When NiCp2 adsorbed on Ru(0001), with a quarter layer of O in hcp hollows (2×2) (coverage 0.99 per nm², intact) is calculated with r2SCAN+rVV10 (remark: not checked against measurements; partly dissociated, with a bond stretched by over 18%), the energy of adsorption, negative when adsorption is favorable is -1.54 eV.

When SiMe3(NMe2) adsorbed on bare InP(110) (coverage 0.68 × 10¹⁴ cm⁻², molecular state) is calculated with RPBE-D3//r2SCAN+rVV10 (remark: the same calculation in r2SCAN+rVV10 missed its lab check), the energy of adsorption, negative when adsorption is favorable is -0.91 eV.

When adsorbed C$_2$H$_2$ on amorphous SiO$_2$ at an OH coverage of 4.1 groups per nm² (coverage 0.69 × 10¹⁴ cm⁻², molecular state) is calculated with ωB97M-V//r2SCAN+rVV10 (remark: the same calculation in r2SCAN+rVV10 missed its lab check; one small patch, and a learned potential made the glass; the surface is metastable, as it has a lower form; at best metastable, as a reacted form is lower in r2SCAN+rVV10), the energy of adsorption, negative when adsorption is favorable is -0.46 eV.

We ran RPBE-D3//r2SCAN+rVV10 on CF$_2$/wz-ZnO(10-10), hydroxylated (terminal OH: 3.0 nm⁻², bridging OH: 3.0 nm⁻², H$_2$O: 3.0 nm⁻²) (coverage 0.75 × 10¹⁴ cm⁻², molecular state) (remark: not checked against measurements; at best metastable, as a reacted form is lower in r2SCAN+rVV10; a bond of the surface opens) and found that its energy of adsorption, negative when adsorption is favorable is -1.43 eV.

We ran rev-vdW-DF2 on CpH adsorbed on Al-terminated γ-TiAl(110) (remark: this method missed its lab check) and found that its E$_{ad}$ (negative = bound) is -0.66 eV and its formation energy w.r.t. CH$_4$(g) + H$_2$(g) is 5.34 eV.

When MeOH adsorbed on bare bixbyite Y2O3(111) (coverage 0.52 × 10¹⁴ cm⁻², molecular state) is calculated with ωB97M-V//r2SCAN+rVV10 (remark: at best metastable, as a reacted form is lower in r2SCAN+rVV10), the energy of adsorption, negative when adsorption is favorable is -1.09 eV.

We ran RPBE-D3//r2SCAN+rVV10 on AlMe3 adsorbed on hydroxylated MgO(111), with 13.1 bridging OH per nm² (coverage 1.09 × 10¹⁴ cm⁻², molecular state) (remark: not checked against measurements; counts from the monomer, though the vapour can be largely dimers) and found that its energy of adsorption, negative when adsorption is favorable is -1.71 eV.

We ran optB88-vdW//rev-vdW-DF2 on CO/NiSi(010) (Ni/Si-terminated, axis convention b < a < c) (remark: the same calculation in rev-vdW-DF2 missed its lab check) and found that its E$_{ad}$ (negative = bound) is -1.20 eV and its formation energy (gas-phase references: CH$_4$, H$_2$O, H$_2$) is 1.43 eV.

When the N$_2$O/β-Ga$_2$O$_3$(010) adsorption system, bare surface (coverage 0.73 × 10¹⁴ cm⁻², molecular state) is calculated with rev-vdW-DF2//r2SCAN+rVV10 (remark: the surface is metastable, as it has a lower form), the energy of adsorption, negative when adsorption is favorable is -0.52 eV.

We ran rev-vdW-DF2 on adsorbed CHF$_3$ on Rh(111) (remark: this method missed its lab check) and found that its E$_{ad}$ (negative = bound) is -0.18 eV and its formation energy (gas-phase references: HF, CH$_4$, H$_2$) is 1.85 eV.

When WCl$_5$ on the (001) face of fluorinated monoclinic HfO$_2$ with 7.6 bridging F/nm² (coverage 0.95 × 10¹⁴ cm⁻², molecular state) is calculated with rev-vdW-DF2//r2SCAN+rVV10 (remark: not checked against measurements; one of several forms of this termination; the surface is metastable, as it has a lower form), the energy of adsorption, negative when adsorption is favorable is -1.37 eV.

When trisilylamine adsorbed on β-Si3N4(0001) with 6.0 NH2 and 6.0 NH per nm² (coverage 0.67 × 10¹⁴ cm⁻², molecular state) is calculated with r2SCAN+rVV10 (remark: not checked against measurements), the energy of adsorption, negative when adsorption is favorable is -0.48 eV.

We ran RPBE-D3//r2SCAN+rVV10 on atomic O adsorbed on hydroxylated monoclinic ZrO2(-111), with 2.3 terminal OH, 2.3 bridging OH and 2.3 H2O per nm² (coverage of 0.75 × 10¹⁴ cm⁻²) (remark: not checked against measurements) and found that its energy of adsorption, negative when adsorption is favorable is -2.36 eV and its binding energy relative to ½ O$_2$ (negative = more stable than ½ O$_2$) is 0.53 eV.

We ran CCSD(T)-corrected RPA+rSE//r2SCAN+rVV10 on HBr adsorbed on Si(100)-(2×1), with one OH and one H on each dimer, and every OH on the same side of the row (coverage 0.85 per nm², intact) (remark: not checked against measurements; at best metastable, as a reacted form is lower in r2SCAN+rVV10) and found that its energy of adsorption, negative when adsorption is favorable is -0.37 eV.

We ran optB88-vdW//rev-vdW-DF2 on CH$_3$CH$_2$I on (CH$_3$)$_3$CN-precovered Mo(110) (2.9 (CH$_3$)$_3$CN/nm²) (lateral cell area: 1.75 nm²) (remark: the same calculation in rev-vdW-DF2 missed its lab check on clean surfaces) and found that its E$_{ad}$ (negative = bound) is -1.04 eV.

We ran r2SCAN+rVV10 on Mo(CO)6 on the 2×1 reconstructed Ge(100) surface terminated by one Cl per dimer atom (associative (non-dissociative) adsorption at 0.78 nm⁻²) (remark: not checked against measurements) and found that its energy of adsorption, negative when adsorption is favorable is -0.49 eV.

We ran r2SCAN+rVV10 on adsorbed RuO$_4$ on amorphous Al$_2$O$_3$ at an OH coverage of 7.2 groups per nm² (coverage 0.90 × 10¹⁴ cm⁻², molecular state) (remark: not checked against measurements; one small patch, and a learned potential made the glass; the surface is metastable, as it has a lower form) and found that its energy of adsorption, negative when adsorption is favorable is -0.91 eV.

When atomic Cl adsorbed on a free sheet of graphene (coverage of 0.77 × 10¹⁴ cm⁻²) is calculated with r2SCAN+rVV10 (remark: not checked against measurements), the energy of adsorption, negative when adsorption is favorable is -0.84 eV and the binding energy relative to ½ Cl$_2$ (negative = more stable than ½ Cl$_2$) is 0.47 eV.

We ran rev-vdW-DF2//r2SCAN+rVV10 on CHF$_3$ on an isolated monolayer of WSe$_2$ (coverage 0.66 × 10¹⁴ cm⁻², molecular state) (remark: not checked against measurements) and found that its energy of adsorption, negative when adsorption is favorable is -0.15 eV.

When Rh(CH$_2$CHCH$_2$)$_3$ on Al/Rh-terminated RhAl(110) is calculated with r2SCAN+rVV10//rev-vdW-DF2 (remark: the same calculation in rev-vdW-DF2 missed its lab check), the E$_{ad}$ (negative = bound) is -1.04 eV and the formation energy E$_f$ with respect to solid rhodium and gaseous CH$_4$ and H$_2$ is 10.45 eV.

We ran r2SCAN+rVV10//rev-vdW-DF2 on NH$_3$ on Al/Co-terminated CoAl(110) (remark: the same calculation in rev-vdW-DF2 missed its lab check; the slab's lower magnetic state isn't used) and found that its E$_{ad}$ (negative = bound) is -1.13 eV.

When CO2 adsorbed on Mo/Si-terminated tetragonal MoSi2(110) is calculated with r2SCAN+rVV10//rev-vdW-DF2 (remark: the same calculation in rev-vdW-DF2 missed its lab check), the E$_{ad}$ (negative = bound) is -1.12 eV and the formation energy (gas-phase references: H$_2$O, CH$_4$, H$_2$) is 1.21 eV.

When CH4 adsorbed on Si0.5Ge0.5(100)-(2×1), with one Cl on each dimer atom (coverage 0.82 per nm², intact) is calculated with ωB97M-V//r2SCAN+rVV10 (remark: not checked against measurements; one random arrangement of the alloy), the energy of adsorption, negative when adsorption is favorable is -0.12 eV.

We ran optB88-vdW//rev-vdW-DF2 on CH$_3$CH(CH$_3$)CH$_3$ on N/Ti-terminated TiN(100) (remark: the same calculation in rev-vdW-DF2 missed its lab check) and found that its E$_{ad}$ (negative = bound) is -0.53 eV and its formation energy w.r.t. CH$_4$(g) + H$_2$(g) is 1.38 eV.